Simulation summary

1. NaAu2Cu2P4 (P-3m1): PET-OMat-S (machine-learned potential) c11 116.0 GPa, c12 91.85 GPa, c13 32.07 GPa, c33 76.94 GPa, c44 -7.38 GPa